Simulation summary

r2SCAN on r2SCAN+rVV10 geometries predicts that an m-ZrO₂ (1̄01) slab in vacuum (P21/c, 8 cation layers) (with 1 HCl taken up on each face per 35 Å² cell) (remark: not checked against measurements) has a surface energy (mean of both faces, relative to the crystal and free HCl at 0 K) of 0.46 J/m2, an energy relative to the bulk monoclinic (P21/c) phase and free HCl at 0 K of 126.5 meV per cation and an energy change from the bare film (per HCl taken up, negative if favorable) of -2.224 eV.